SrMg₂Se₃ (space group No. 71) by GGA-PBEsol -> calculated smallest direct gap 1.815 eV
Na₃TeO₃F₃ (space group No. 146) by r²SCAN -> static dielectric constant 5.7
La₂Ni₃Ge (space group No. 187), +1% biaxial strain in the (0001) plane by HSE (remark: without LO-TO splitting) -> highest zone-center phonon frequency 219 cm⁻¹
Nb₆WAl (space group No. 65) by PET-MAD-S 1.6 (machine-learned potential) -> volume 17.6 Å³ per atom
Pb₄Mg₂S₃Se₃ (space group No. 12) by r²SCAN (remark: doubtful) -> mean electron effective mass 0.24 electron masses
Nb₆IrPt (space group No. 200) by r²SCAN -> volume 17.1 Å³ per atom
Ti₃Cu₄ (space group No. 139), -1% biaxial strain in the (001) plane by PET-OMat-S (machine-learned potential) -> energy relative to the unstrained cell 1.703 meV/atom, mean in-plane stress, positive in tension -1.965 GPa
hexagonal close-packed Ru, +1% uniaxial strain along [1-100] by MS-PBEl -> density of states within about 0.2 eV of the Fermi level 0.764 states/eV per atom, mean Fermi velocity 6.693 10⁵ m/s, energy relative to the unstrained cell 2.113 meV/atom, uniaxial stress, positive in tension 5.360 GPa
Ba3V2O8 (space group R-3m), at 12 GPa by r²SCAN -> calculated smallest direct gap 4.511 eV [experiment: Ba3V2O8 (rhombohedral, R-3m) at ambient pressure: optical gap 4.0 eV (fundamental absorption boundary, optical absorption)]
WIr₂Cu (space group No. 139) by GGA-PBEsol -> calculated band gap 0.00 eV
NiSbO₂ (space group No. 20), +1% uniaxial strain along [100] by r²SCAN -> volume 13.7 Å³ per atom
BaAu (space group P63/mmc) by PET-OMAD-S (machine-learned potential) -> bulk modulus 39 GPa